Within LAK on r2SCAN geometries, an O atom (bonded to 3 In and 1 Ga; 2.85 Å from the defect) at an O vacancy (charge 0; the missing O was bonded to 2 In, 1 Ga and 1 Zn; nearest metals Zn at 1.5 Å, In at 1.9 Å, Ga at 2.1 Å, In at 3.0 Å and Ga at 3.6 Å) in amorphous InGaZnO4 cooled from the melt at 3 K/ps (remark: such values missed their lab check; a learned potential made the glass; includes a lasting rearrangement of the glass) is found to have a ¹⁷O quadrupole coupling constant (C_Q) of 2.08 MHz.